As2Se3 (amorphous), one H2O molecule, at one cell's bottleneck, centred 2.07 Å from the nearest atom of the undisturbed glass, closest contact H to Se 2.15 Å by r²SCAN on r²SCAN+rVV10 geometries (remark: not checked against measurements; a learned potential made the glass; one of the path's saddles is unconfirmed, so the barrier may be too low; a lower path may be missing) → activation energy of permeability (peak of the lowest-barrier path across the glass, gas-phase reference) 0.62 eV, activation energy for diffusion, from the most stable site to the top of the easiest path through the glass 0.94 eV
diamond cubic Si (Fd-3m), Bi on Si's site next to S on Si's site, net spin 0 μB at charge +1 and 1 μB at charge 0 by HISS (remark: it has rearranged away from the named sites; such barriers missed their lab check, and real ones can be far lower) → Marcus barrier height for electron trapping at the defect with charge +1 0.02 eV
In-Zn-O in the amorphous phase (In:Zn at. ratio 2:1), O atom (of those within 4 Å) whose 1s level changes most at an O vacancy holding two H (charge 0) by LAK on r²SCAN geometries (remark: such values missed their lab check; a learned potential made the glass; some sites aren't minima in HSE06; some sites include a lasting rearrangement of the glass) → absolute value of C_Q(¹⁷O), averaged over 8 sites 3.10 MHz, smallest absolute ¹⁷O quadrupole coupling constant C_Q among 8 sites 1.67 MHz, greatest magnitude of C_Q = e²qQ/h for ¹⁷O among 8 sites 4.95 MHz, site-to-site variation in the absolute ¹⁷O quadrupole coupling constant C_Q (1σ, 8 sites) 1.22 MHz
SiO2 on the polar faces of GaN, Ga dangling bond (backed by three N) (charge +1; 1.1 Å into the GaN from the interface at the Ga face (0001) of GaN; nearest its centre are Ga at 0.0 Å, N at 1.9 Å and N at 1.9 Å) in a stack by PBEsol on HSE06 geometries (remark: atoms' shifts narrowly missed their lab check; one small model of the interface) → defect-induced Ga 2p BE shift in the initial-state approximation (one atom, 0.0 Å from the defect center) 1.79 eV, defect-induced initial-state N 1s binding-energy shift for one atom 1.9 Å from the defect center (lower-valued of 2 site types at that distance) 0.89 eV, defect-induced initial-state N 1s binding-energy shift averaged over 2 atoms 1.9 Å from the defect center (higher-valued of 2 site types at that distance) 0.97 eV, defect-induced N 1s BE shift in the initial-state approximation (one atom, 2.9 Å from the defect center) 0.60 eV, defect-induced Ga 2p XPS binding energy shift in the initial-state approximation, averaged over 2 atoms located 2.9 Å from the center of the defect 0.62 eV, defect-induced Ga 2p BE shift in the initial-state approximation (one atom, 3.0 Å from the defect center) 0.63 eV
substitutional H on the Ni site 4.4 Å below the Ni-terminated δ-Ni2Si(100) surface, axes b < a < c, H sits at the side of the vacancy, whose formation is included by rev-vdW-DF2 → height of H relative to the top atomic plane of the clean surface -3.34 Å, H displacement from the ideal lattice site 1.15 Å, shortest H–Ni distance 1.62 Å, H Bader charge -0.15 e, Δr_max (host atoms) 0.13 Å
In-Ga-O in the amorphous phase (In:Ga at. ratio 2:1), In atom (bonded to 6 O; 3.45 Å from the defect) at an O vacancy holding one H (charge +1; as H on metal; the missing O was bonded to 2 In and 1 Ga; nearest metals Ga at 1.9 Å, In at 2.1 Å, In at 2.7 Å, In at 3.3 Å and In at 3.5 Å) by r2SCAN (remark: not checked against measurements; a learned potential made the glass; without the cell's charged background, about 0.2 eV higher per unit of positive charge; with the core hole its sign may differ) → initial-state ΔBE(In 1s) vs. the In mean in the defect-free film -0.07 eV, change in the atom's initial-state In 1s binding energy on introducing the defect 0.02 eV
aqueous-phase [Ce(C9H6NO)(H2O)6]2+, square antiprismatic, doublet, ligand bound by 1 phenolic O and 1 ring N; ligand, in any protonation state: 8-hydroxyquinolinate by B3LYP-D4/C-PCM with no outer waters → r(Ce–O_phenolic) 2.320 Å, Ce–N(ring) bond length 2.676 Å, shortest Ce–Ow bond distance 2.588 Å, longest Ce–OH2 bond length 2.640 Å
gas-phase reaction WOF4 + PH3 → WO(PH2)F3 + HF by transition-state theory with Eckart tunneling on CCSD(T)//ωB97X-D3(BJ) (remark: the same calculation in ωB97M-V missed its lab check on rates; its basis overbinds saddles with such heavy atoms, so the barrier is probably too low) → log10 of the high-pressure-limit rate constant (cm³ molecule⁻¹ s⁻¹) at 100 °C -29.9, log10 of the high-pressure-limit rate constant (cm³ molecule⁻¹ s⁻¹) at 200 °C -26.4, log10 of the high-pressure-limit rate constant (cm³ molecule⁻¹ s⁻¹) at 300 °C -24.1, log10 of the high-pressure-limit rate constant (cm³ molecule⁻¹ s⁻¹) at 400 °C -22.4
aqueous cleavage of the Si-O bond of Si(OH)2F-OH by two HF, 3 further explicit waters, etchant at 1 mol/L, its parts already together, associative path by ωB97M-V/SMD//B3LYP-D4 (remark: this method missed its lab check) → maximum Gibbs energy rise from the reactants or any minimum to a later transition state at 25 °C 44.7 kJ mol⁻¹, log10 of the per-bond transition state theory rate in s⁻¹ at 25 °C with 1 M preformed etchant complex 5.0
the reaction 2 Ni(PF3)4(g) + 3 AlI3(g) + 9/2 H2(g) → Ni2Al3(s) + 8 PF3(g) + 9 HI(g) by RPBE//rev-vdW-DF2 (remark: this method missed its lab check, putting depositions too far uphill) → ΔEel for the reaction 7.96 eV, reaction free energy at 200 °C with each gas at 1 bar 1.71 eV, reaction free energy at 300 °C with each gas at 1 bar 0.56 eV, reaction free energy at 400 °C with each gas at 1 bar -0.58 eV
Bi_2 on clean GaAs(110), unreacted with the surface by rev-vdW-DF2 (remark: the same calculation in r2SCAN+rVV10 missed its lab check) → energy difference between heaped or upright and flat-lying structures (former minus latter) 1.07 eV
beta-Ga2O3 (C2/m), Si on Ga's site next to Ti on Ga's site, charge +1, spin 1/2, on the Ga site with 4 O at a mean 1.84 Å and the Ga site with 6 O at a mean 2.00 Å, about Cs symmetry, nucleus: Ga with 6 O at 1.93 to 2.08 Å, 3.07 Å from the atom with the most spin, mean of 2 alike by HSE06 → ⁶⁹Ga quadrupole coupling constant -7.67 MHz, asymmetry parameter η 0.86, spin density integrated over the atom's Voronoi cell 0.007 electrons, atomic s spin population ρs (PAW sphere) 0.006 electrons, l = 1 component of the spin population in the atom's PAW sphere 0.002 electrons, d contribution to the site's PAW-sphere spin magnetisation 0.001 electrons
low-cristobalite SiO2(101) carrying 4.9 single (Q³) SiOH groups per 100 Å², reaction O-Ge(OEt)3* + H2O → O-Ge(OH)(OEt)2* + EtOH (co-reactant's ligand exchange; following O-H* + Ge(OEt)4 → O-Ge(OEt)3* + EtOH; the grafted Ge is bonded to one O of the surface), 1.63 nm² cell by r²SCAN+rVV10 → TS bond length of the new Ge-O bond 1.96 Å, H-O distance at the transition state (a bond that the reaction forms, shorter of two) 1.21 Å, H-O distance at the transition state (a bond that the reaction forms, longer of two) 1.41 Å, transition-state O-H bond length, shorter of the two bonds broken 1.06 Å, transition-state O-H bond length, longer of the two bonds broken 1.21 Å, TS bond length of the scissile Ge-O bond 1.97 Å
In-Ga-O in the amorphous phase (In:Ga at. ratio 1:5), O atom (bonded to 3 Ga; 3.62 Å from the defect) at interstitial H (charge +1; as a hydroxyl; nearest metals Ga at 2.3 Å, Ga at 2.6 Å, Ga at 2.8 Å, Ga at 2.8 Å and Ga at 2.8 Å) by r2SCAN (remark: not checked against measurements; a learned potential made the glass; without the cell's charged background, about 0.2 eV higher per unit of positive charge; with the core hole its sign may differ) → initial-state ΔBE(O 1s) vs. the O mean in the defect-free film 0.71 eV, change in the atom's initial-state O 1s binding energy on introducing the defect 0.09 eV
(111) face of bare iridium, ordered monolayer of the phosphonic acid C6H6F9O3P (R-PO(OH)2 → RPO3H* + ½ H2, R = 1H,1H,2H,2H-perfluorohexyl), 2.24 molecules per nm², 1 per cell by r²SCAN+rVV10 on rev-vdW-DF2 geometries (remark: not checked against measurements; a thicker slab probably binds a little more strongly) → per-molecule reaction energy ΔEr (from the uncoated surface and gaseous reactant, ΔEr < 0 favorable) -1.73 eV
monoclinic ZrO2 (P2_1/c, monoclinic), Nb atom occupying a Zr lattice site (NbZr), charge -1, spin 1, about C1 symmetry, nucleus: O with 3 Zr at 2.14 to 2.23 Å and 1 Nb at 2.23 Å, 2.23 Å from the atom with the most spin by HSE06 → oxygen-17 hyperfine interaction tensor eigenvalue closest to zero 1.56 MHz, principal component of A(¹⁷O) with the second-largest magnitude -1.70 MHz, ¹⁷O HFC principal value Aii (greatest in magnitude) 4.61 MHz, core spin-polarisation contribution to A_iso(¹⁷O) 1.06 MHz
SiC (polytype 3C, space group F-43m, dopant Zn, C-site dopant occupancy 3.12%, concentration 1.5×10²¹ cm⁻³), periodic array of neutral dopants, at the undoped r2SCAN lattice, no spin-orbit coupling by TASK on r²SCAN geometries (remark: not checked against measurements; the valence band edge is ill-defined) → calculated mean energy of the lowest minority-channel dopant-induced gap band relative to the valence-band maximum 1.74 eV, calculated E_min(IB, minority spin) − E_VBM for the lowest in-gap impurity band 1.61 eV, calculated upper edge of the lowest minority-spin in-gap impurity band above the VBM 2.05 eV, fractional occupancy of the lowest in-gap impurity band in the minority spin channel 90 %, Zn site-projected fraction of the lowest minority-channel impurity band in the gap 28 %, share of the lowest minority-spin intragap impurity band carried by the host atoms adjacent to the Zn dopant 30 %
Mn_3 cluster on uncovered β-Si3N4(0001), lowest heaped or upright form by r²SCAN+rVV10 (remark: an atom lies within the surface; the surface is metastable, as it has a lower form) → d_min(Mn-Mn) in the cluster 2.76 Å, minimum distance to surface N atoms 1.96 Å, overall charge state of the cluster from Bader charge analysis 2.65 e, Σm_Hirshfeld over the cluster atoms (spin only) 4.3 μ_B, E_adh (vs. isolated cluster at its as-adsorbed geometry, positive if bound) 9.03 eV
GaAlAs2:Te (P-4m2, [Te] = 6.8×10²⁰ cm⁻³, 3.12% of As sites), ordered alloy, periodic array of neutral dopants, at the undoped r2SCAN lattice, no spin-orbit coupling by TASK on r²SCAN geometries (remark: not checked against measurements) → VBM energy of the doped crystal relative to the pristine VBM, after alignment at the host cores -0.056 eV, VBM spectral weight 99 %, Te character at the top of the valence band 2.6 %, dopant-induced CB edge shift (host-core reference) -0.062 eV, conduction-band-edge spectral weight after doping 99 %, projection of the CBM state onto Te 1.7 %
clean (110) surface of molybdenum, gain peak (mostly the antisymmetric C-H stretch of CH3 bonded to C) in the infrared difference spectrum (after less before, reacting groups only, field normal to the surface, 20 cm-1 line width) of the step ZnEt2 → ZnEt* + Et*, 1.1 nm² cell by r²SCAN+rVV10 (remark: not checked against measurements; the product may have lower forms) → IR intensity gain per cell, expressed as a single line of equal peak height 32 km/mol
CaF2(111), reaction Ca* + 2 F* + H2(g) → Ca vacancy + CaHF(g) + HF(g) at a top Ca atom (originally bonded to 7 F), 1.52 nm² cell by r²SCAN+rVV10 (remark: this method missed its lab check on which materials etch) → overall reaction energy, normalized per atom removed 8.83 eV
initially bare Rh(111), after adsorbing 1.3 O per nm², reaction 1/2 O2(g) → O(surface), 0.75 nm² cell by r²SCAN+rVV10 (remark: this method missed its lab check; its electronic state is in doubt; r2SCAN+rVV10's magnetism here may be an artefact) → mean reaction energy between zero coverage and this coverage -2.27 eV
cubic indium phosphide InP (F-43m, cubic), Mg substituting for In at the In core of a 90° Shockley partial, Burgers vector 1/6⟨112⟩, line along ⟨110⟩, glide plane (111), core structure: glide set, with the double-period reconstruction, one defect per 16.7 Å of line by r2SCAN (remark: not checked against measurements; includes the potential of a charged line, which depends on the cell) → ε(+1/-1) − E_VBM,bulk at the core 0.83 eV
HfSiO4 (amorphous), reaction Si-O + HBr → Si-Br + H-O of one molecule with one Si-O bond, at one 1.6 Å bond picked for a low transition state and for a low product, with the attacked Si bonded to 4 O, and the leaving O to 2 Si at an angle of 130° to the bond by transition-state theory on r²SCAN+rVV10 (remark: not checked against measurements; a learned potential made the glass; other bonds change too; may be several orders of magnitude too high; the search is unsure in glasses with a metal; the highest of 2 saddles; includes the molecule's move from another atom, where it may react more easily; the attacked bond doesn't fully break; a higher saddle may lie on the way; no tunnelling or back reaction) → base-10 logarithm of the unimolecular rate constant in s⁻¹ for reaction of the pre-reactive complex at 25 °C 9.7